Computed values

| formula | system | method | remark | result |
|---|---|---|---|---|
| isolated Ta adatom on Ru(0001) at an A step (square microfacet) | - | PBEsol | the same calculation in r2SCAN+rVV10 missed its lab check on metal adatoms | adsorption energy of the adatom attached to the step from the lower terrace, free-atom reference (negative = bound) -9.660 eV |
| wurtzite Al0.67Sc0.33N with Y on 16.7% of the cation sites | (0001) film at -3% biaxial strain, one quasi-random Al24Sc16Y8N48 cell | LDA | the same calculation in r2SCAN+rVV10 missed its lab check | thickness coupling coefficient kt² 17.8 % |
| fluorinated (-111) surface of monoclinic HfO2 with 18.3 F atoms per nm² | surface Hf atom (bonded to 3 O and 4 F, and to I of the adsorbate; 1.9 Å below the adsorbate-free surface's top heavy atom) beside reacted HfI4 (split into HfI3 (on F) and I (on Hf)), adsorption density 0.76 nm⁻² | r²SCAN on r²SCAN+rVV10 geometries | the surface is metastable, as it has a lower form; other products may be lower; less sure, as electrons probably drifted into a level that the hole pulls down | net Bader charge of the core-ionized hafnium atom, core-hole charge included 2.56 e |
| gaseous MnCp(NH2)⁺ | quintet, cation of: amido(cyclopentadienyl)manganese | ωB97X-D3(BJ) | - | E_ZPE 2.969 eV |
| bare Ge(100), with buckled dimers (p(2×2)) | reaction Ge2H6 → GeH2(GeH3)* + H*, 1.28 nm² cell, gas at 10 Pa | transition-state theory on rev-vdW-DF2//r²SCAN+rVV10 | this method missed its lab check on sticking probabilities; a lower path may exist; the product can fall back, so it assumes a further step that takes 1 s; with estimated vibrations | log10(net TOF / s⁻¹) at 150 °C, without competing reactions 1.6; log10(net TOF / s⁻¹) at 250 °C, without competing reactions 1.0; log10(net TOF / s⁻¹) at 350 °C, without competing reactions -0.9; log10(net TOF / s⁻¹) at 450 °C, without competing reactions -2.3 |
| diamond cubic Si | complex formed by interstitial Li and substitutional Ga, lowest-energy configuration for each charge state | HSE06 | - | hydrostatic strain-induced shift in formation energy for charge state q = 0 at ΔV/V = -1.5% 81 meV; hydrostatic strain-induced shift in formation energy for charge state q = 0 at ΔV/V = +1.5% -80 meV; formation energy shift for q = 0 under -2% in-plane biaxial strain on (001), energetically preferred orientation 138 meV; formation energy shift for q = 0 under +2% in-plane biaxial strain on (001), energetically preferred orientation -132 meV; change in defect formation energy at -1% strain under uniaxial stress along [110] for charge state 0, most favorable orientation 29 meV; change in defect formation energy at +1% strain under uniaxial stress along [110] for charge state 0, most favorable orientation -34 meV |
| SiO2(101) (α-cristobalite) with a surface hydroxyl density of 4.9 nm⁻² in the form of single silanols | etch step (*NH)2(*O)SiF + H(g) → (*NH)(*O)SiHF + *NH• (H• breaking the Si-N back bond, from the Si side; NH in place of two of the site's O neighbours), simulation cell with a 1.63 nm² cross-section parallel to the surface | r²SCAN+rVV10 | this method missed its lab check on barriers; semilocal DFT tends to lower or remove radicals' barriers; the product is barely a minimum | barrier height for the reverse reaction 0.02 eV |
| anatase TiO2 with 2 Al for Ti and 1 O vacancy in 8 formula units | lowest arrangement found, (101) film at 0% biaxial strain, space group P-1, the ideal anatase cell's axes, single domain at 0 K and fixed strain | r²SCAN+rVV10 with PBEsol's Born charges and ε∞ | this method missed its lab check; the anatase cell is partly reconstructed; for one orientation of the dopants | lowest principal static k-value 14.2; middle principal value of the diagonalised static permittivity tensor 18.6; largest principal component of the total (electronic + ionic) static dielectric tensor 22.5 |